First-principles data

| compound | case | theory | remark | quadrupole coupling C_Q of ⁶⁷Zn [MHz] |
|---|---|---|---|---|
| amorphous InGaZnO4 (cooled at 3 K/ps) | Zn atom (bonded to 4 O at 1.94 to 2.15 Å), defect-free, quenched sample 8 | LAK on r2SCAN geometries | such values missed their lab check; a learned potential made the glass | 34.6 |